{"compound": "MgGa2Te4", "space_group": "Pc", "method": "r2SCAN meta-GGA", "V/N [Å³/atom]": 32.7}
{"compound": "Zn2Br2ClF", "space_group": "Cmc21", "system": "(010) surface", "method": "r2SCAN meta-GGA", "γ_surf [J m⁻²]": 0.02}
{"compound": "MgZr₁₂Al₃", "space_group": "P-6m2", "method": "r2SCAN meta-GGA", "density [g/cm3]": 5.81, "signed distance to the hull of all other phases (positive above) [meV/atom]": 26, "E_coh [eV atom⁻¹]": 5.26, "total DOS at the Fermi energy [per eV per atom]": 0.98}
{"compound": "Hf₆C₄S₃", "space_group": "P3m1", "method": "r2SCAN meta-GGA", "ΔE_f [eV atom⁻¹]": -1.31}